First-principles data

Formula  System  Method  Remark  Result
monoclinic (P21/c) HfO2 with Y on 6.25% of the cation sites and compensating vacancies on 1.56% of the O sites  clamped to the polar phase's (001) plane at +3% biaxial strain, in its own lowest orientation, one quasi-random Hf30Y2O63 cell  r2SCAN+rVV10  -  Born effective charge Z* of Y (average) 3.90 e; Born effective charge Z* of Hf (average) 5.09 e; Born effective charge Z* of O (average) -2.55 e
gas-phase reaction Ge(acnac)2 → Ge(acnac) + acnac  acnac: 4-methylamino-3-penten-2-onato  ωB97M(2)//PBE0-D3(BJ)  not checked against measurements  BDE_298 312.8 kJ/mol
gas-phase ion-pair formation e⁻ + Mo(NtBu)2 → Mo(NtBu)⁻ + NtBu⁺ (rearranged) + e⁻  -  PBE0-D3(BJ)//ωB97X-D3(BJ)  not checked against measurements; a ground state's spin is unsure  0 K thermochemical threshold energy 9.86 eV
isolated W atom adsorbed on the basal plane of single-layer 1T-HfS₂  -  PBEsol  the same calculation in r2SCAN+rVV10 missed its lab check on barriers  activation energy for adatom hopping along the easiest direction 1.012 eV